Calculated properties

ωB97M-V//ωB97X-D3(BJ) gives I atom loss from gas-phase YI2⁻ to give YI⁻ (remark: not checked against measurements; includes a large, rough spin-orbit shift) a dissociation energy at 0 K of 4.50 eV.